Computed values

We ran hybrid DFT (HSE06) on Cl substituting for P (next to 4 Sc, 4 Ti and 1 Zr) in ScZrTi2P2 (I4mm) (1 in 10) and found that its energy of substitution is 1.95 eV.
When a substitutional Bi impurity at the Sn site (Bi_Sn) (site 2 of 2) in tetragonal ordered Sn0.25Si0.75 (No. 115) (1 out of 6) is calculated with r2SCAN+SOC, the energy of substitution is 1.24 eV.
When monoclinic Sr6S5Se (No. 12) is calculated with hybrid DFT (HSE06), the calculated largest spacing between adjacent energy levels near the Fermi level is 3.407 eV and the calculated energy separation between the highest filled and lowest empty states is 3.407 eV.
We ran DFT (LDA) on a substitutional Os impurity at the Fe site (Os_Fe) in CuAl2-type FeGe2 (1 out of 8) and found that its electronic DOS in a window of about ±0.4 eV centered on the Fermi energy is 0.603 states/eV per atom, its near-E_F spin polarization is -31.91 %, its total magnetic moment per cell is 7.648 μB and its maximum local spin moment is 1.251 μB.
When an orthorhombic intermetallic Ca2PtAu(010) slab (No. 38) (5.8 Å thick film) is calculated with HSE12s, the calculated band gap is 0.00 eV.
When In substituting for Sn in SnGe2N4 (I-42d) (1 in 4) is calculated with DFT (r2SCAN), the a is 7.017 Å, the c-axis lattice parameter is 7.120 Å, the average of the 4 shortest interatomic distances from the doping site is 2.100 Å and the volumetric strain based on volume per atom is 0.912 %.
When a neutral Pb antisite on the Se site (Pb_Se) in tetragonal PbLi2GeSe4 (No. 121) (32-atom host supercell) is calculated with vdW-DF-cx, the calculated largest spacing between adjacent energy levels near the Fermi level is 0.254 eV and the calculated energy separation between the highest filled and lowest empty states is 0.254 eV.
We ran hybrid DFT (HSE06) on a neutral vacancy on the La sublattice (V_La) (site 1 of 2) in orthorhombic lanthanum zinc oxide (La3ZnO6) (No. 36) (vs. pure elements, 40 atoms/cell) (remark: doubtful: it includes the strain energy of another functional's geometry) and found that its defect formation enthalpy ΔH_f is 13.72 eV.